With harmonic transition-state theory on rev-vdW-DF2, we obtain for the Al(C2H5)3* + CuCl* → Al(C2H5)3Cl* + Cu* step on the (001) surface of θ-CuAl2 with Al termination (remark: this method missed its lab check on barriers; the surface itself rearranges; further bonds break past the saddle) a log10 of the backward rate constant in s⁻¹ (300 °C, per site at unit coverages) of 8.3.